DFT results

Ba3Lu2O7 [I4/mmm], +1% biaxial strain in the (110) plane / DFT (r2SCAN) / DOS within ~0.4 eV of EF: 0.915 states/eV per atom / E(ε) − E(0): 2.051 meV per atom / mean in-plane stress σ∥ (positive = tensile): 1.806 GPa